Crystal  Space group  Case  Functional  Remark  Result
RuCoAl2  R-3m  Sn substituting for Al (next to 2 Co and 6 Ru), 6.25% Sn  PBEsol  -  density of states within about 0.4 eV of the Fermi level 0.603 states/eV per atom
Co2TiSnO6  R3  -  PBEsol  -  density of states within about 0.4 eV of the Fermi level 0.557 states/eV per atom; spin polarisation near the Fermi level -97.69 %; largest spin moment on one atom 2.540 μB
Sn2S3Te  P3m1  -  rev-vdW-DF2  doubtful  density of states within about 0.4 eV of the Fermi level 0.295 states/eV per atom
W3ReS6Se2  Cm  substitutional P impurity at the Se site (next to 2 Re and 1 W), 25% P  GFN1-xTB (tight binding)  doubtful: it relaxed to a cell whose proportions differ from the given one's by over 8%  density of states within about 0.4 eV of the Fermi level 0.134 states/eV per atom
AgAlTe2 (silver aluminum telluride)  R-3m  -  r2SCAN  -  density of states within about 0.4 eV of the Fermi level 0.255 states/eV per atom
Li5TiNAs2  P4/mmm  substitutional Zr impurity at the Ti site, 1 in 4  LDA  -  density of states within about 0.4 eV of the Fermi level 0.170 states/eV per atom
Co4NiSi10  P-1  substitutional Au impurity at the Co site (site 2 of 2), 1 in 8  r2SCAN+rVV10  -  density of states within about 0.4 eV of the Fermi level 0.219 states/eV per atom
PtSSe  P2_1/m  -  PBE+D3(BJ)  doubtful: the average over energy may be far from the value at the Fermi level itself, and can even change the other way  density of states within about 0.4 eV of the Fermi level 0.195 states/eV per atom
LiZnSb (lithium zinc antimonide)  Pmmn  under +0.5% of biaxial strain in the (100) plane  optB88-vdW  -  density of states within about 0.4 eV of the Fermi level 0.105 states/eV per atom
PbSiGe2  R3m  substitutional Al impurity at the Si site, 1 in 7  r2SCAN  -  density of states within about 0.4 eV of the Fermi level 0.132 states/eV per atom
TiNb3Al2C2  P3m1  substitutional B impurity at the C site (next to 3 Nb and 3 Ti), 1 in 8  PBE  -  density of states within about 0.4 eV of the Fermi level 0.363 states/eV per atom
Nb2AlC MAX phase  P63/mmc  B substituting for C, 25% B  PBE  -  density of states within about 0.4 eV of the Fermi level 0.375 states/eV per atom